Computed values

IrCoRh2Mn2Si2 [P-4m2]; DFT-HSE06 (remark: doubtful: it includes the strain energy of another functional's geometry); formation energy referenced to the F-43m phases of MnRhCoSi and MnRhIrSi -16.79 meV atom⁻¹